Ti3Mo2WGe2Si in Amm2, orthorhombic | HSE | DOS near EF (about ±0.4 eV): 0.506 states/eV per atom | isotropic shear modulus μ (Hill approximation): 87.51 GPa | Hill Young's modulus EH: 228.6 GPa | maximum phonon frequency at Γ (simulation cell): 460.1 cm^-1 | energy of mixing ΔE_mix (reference states: Ti3Mo3Ge2Si and Ti3W3Ge2Si, both in space group P-62m): -1.429 meV/atom | ν_VRH: 0.306
Rb2PdCuCl6 (rubidium palladium copper chloride) in Fm-3m, cubic | HSE | DOS near EF (about ±0.4 eV): 0.209 states/eV per atom | maximum phonon frequency at Γ (simulation cell): 264.6 cm^-1
InGaY4Sb6 (indium gallium yttrium antimonide) in Cm, monoclinic | GGA-PBEsol | DOS near EF (about ±0.4 eV): 0.220 states/eV per atom
Mg2Y6Ga3Si (magnesium yttrium gallium silicide) in I4mm, tetragonal, under biaxial strain of -2.4% in the (001) plane, other dimensions fixed | rev-vdW-DF2 | DOS near EF (about ±0.4 eV): 0.649 states/eV per atom
Zr3TiPb2O4 in Amm2 | HSE | DOS near EF (about ±0.4 eV): 0.218 states/eV per atom | spin polarization ratio near the Fermi energy: 7.72 % | maximum local spin moment: 1.303 Bohr magnetons | energy of mixing ΔE_mix (reference states: Zr2PbO2 and Ti2PbO2, both in space group I4/mmm): -20.04 meV/atom
FeIn in Cmmm | r2SCAN+rVV10 | DOS near EF (about ±0.4 eV): 0.567 states/eV per atom | spin polarization ratio near the Fermi energy: -40.63 % | maximum local spin moment: 2.674 Bohr magnetons
Pd4Ag in C2/m | PBEsol+SOC | DOS near EF (about ±0.4 eV): 1.458 states/eV per atom
CsCl-type CoSi in Pm-3m | r2SCAN+rVV10 | DOS near EF (about ±0.4 eV): 0.498 states/eV per atom | spin polarization ratio near the Fermi energy: -64.09 % | maximum local spin moment: 0.953 Bohr magnetons
PbGe5P6 in Cm, monoclinic | r2SCAN+D3(BJ) | DOS near EF (about ±0.4 eV): 0.080 states/eV per atom
MnCu intermetallic in P4/mmm, tetragonal | rMS-RPBEl | DOS near EF (about ±0.4 eV): 0.473 states/eV per atom | maximum local spin moment: 3.752 Bohr magnetons
Cu2SnSeTe2 in Cmc21 | BEEF-vdW | DOS near EF (about ±0.4 eV): 0.308 states/eV per atom
Sc5FeS6 in P-31m | rev-vdW-DF2 (remark: not the ground state) | DOS near EF (about ±0.4 eV): 0.568 states/eV per atom | spin polarization ratio near the Fermi energy: -26.79 % | maximum local spin moment: 2.368 Bohr magnetons
IrRhPt4Al4 intermetallic in C2/m, monoclinic | AM05 | DOS near EF (about ±0.4 eV): 0.236 states/eV per atom | energy of mixing ΔE_mix (reference states: RhPt2Al2 and IrPt2Al2, both in space group P-3m1): 0.244 meV/atom
Mg4Ag5PdSn2 in Cm | GGA-PBEsol | DOS near EF (about ±0.4 eV): 0.240 states/eV per atom | isotropic shear modulus μ (Hill approximation): 24.33 GPa | Hill Young's modulus EH: 66.42 GPa | maximum phonon frequency at Γ (simulation cell): 245.4 cm^-1 | ν_VRH: 0.365 | speed of sound (longitudinal, polycrystalline): 3.902 km s⁻¹
W2RuAl3 in P63/mmc | r²SCAN | DOS near EF (about ±0.4 eV): 0.454 states/eV per atom
Al2InP3 (aluminum indium phosphide) in P6322, hexagonal | DFT-LDA | DOS near EF (about ±0.4 eV): 0.310 states/eV per atom | energy of mixing ΔE_mix (reference states: AlP and InP, both in space group P63/mmc): 77.15 meV/atom
Ti3Zn2Al in P2/m | PBEsol+SOC | DOS near EF (about ±0.4 eV): 0.935 states/eV per atom
Bi2Sn3As6 (bismuth tin arsenide) in R3m, rhombohedral | r2SCAN+SOC | DOS near EF (about ±0.4 eV): 0.262 states/eV per atom
Ti2VAlC2 (titanium vanadium aluminum carbide) in P63mc, hexagonal | r²SCAN | DOS near EF (about ±0.4 eV): 0.388 states/eV per atom
WTe3Se8 in R-3m, at 3 GPa | DFT-LDA | DOS near EF (about ±0.4 eV): 0.391 states/eV per atom
Si11C in P3m1, trigonal | HSE | DOS near EF (about ±0.4 eV): 0.029 states/eV per atom
Sc2Pt2Ni2ZnIn in P-4m2, tetragonal | GGA-PBEsol | DOS near EF (about ±0.4 eV): 0.590 states/eV per atom | maximum phonon frequency at Γ (simulation cell): 282.4 cm^-1
HfTaVC2 (hafnium tantalum vanadium carbide) in C2, monoclinic | HISS+SOC | DOS near EF (about ±0.4 eV): 0.248 states/eV per atom | energy of mixing ΔE_mix (reference states: HfV2C2 and HfTa2C2, both in space group Immm): 53.83 meV/atom
CTi2 in P-3m1, trigonal | TM | DOS near EF (about ±0.4 eV): 0.833 states/eV per atom
HfZrBr5Cl in Cm, monoclinic | rVV10 | DOS near EF (about ±0.4 eV): 0.600 states/eV per atom | isotropic shear modulus μ (Hill approximation): 10.78 GPa | Hill Young's modulus EH: 27.06 GPa | maximum phonon frequency at Γ (simulation cell): 283.7 cm^-1 | energy of mixing ΔE_mix (reference states: Zr2Br5Cl and Hf2Br5Cl, both in space group Amm2): -3.639 meV/atom | ν_VRH: 0.255
In3NAs2 in P3m1, trigonal, at the lattice parameters of In3NP2 | GGA-PBEsol | DOS near EF (about ±0.4 eV): 0.094 states/eV per atom
HfCo2Ag intermetallic in P4/mmm, tetragonal | MS-B86bl | DOS near EF (about ±0.4 eV): 0.402 states/eV per atom | spin polarization ratio near the Fermi energy: -70.88 % | maximum local spin moment: 0.719 Bohr magnetons
CoRu2Cu in P4/mmm | PBEsol+SOC | DOS near EF (about ±0.4 eV): 1.295 states/eV per atom | maximum local spin moment: 0.710 Bohr magnetons | maximum absolute m_orb over all atomic sites: 0.027 Bohr magnetons
In2Ge2Ga2Te3Se3 in Amm2, orthorhombic | DFT-LDA | DOS near EF (about ±0.4 eV): 0.330 states/eV per atom
Y2ZnIn in I4/mmm | r²SCAN | DOS near EF (about ±0.4 eV): 0.612 states/eV per atom
SrMo2SiGeC in P4mm, tetragonal | rev-vdW-DF2 | DOS near EF (about ±0.4 eV): 0.476 states/eV per atom
Ga3AlN2Sb2 in Cmm2, orthorhombic | GGA-PBEsol | DOS near EF (about ±0.4 eV): 0.287 states/eV per atom | maximum phonon frequency at Γ (simulation cell): 681.5 cm^-1